Calculated properties

Crystal  Symmetry  System  Theory  Result
zinc monoselenide (ZnSe)  R3m, no. 160  under biaxial strain of +1% in the (0001) plane  MACE-MPA-0 (machine-learned potential)  energy relative to the unstrained cell 1.758 meV/atom; mean in-plane stress, positive in tension 1.167 GPa
YAlN2  P3m1, no. 156  -  revPBE  elastic Debye temperature 449.7 K